Simulation summary

formula; symmetry; theory; remark; E_f [eV atom⁻¹]
Ag1 In1 O4 Sr2; P4/mmm; MS2; doubtful: it includes the strain energy of another functional's geometry; -1.9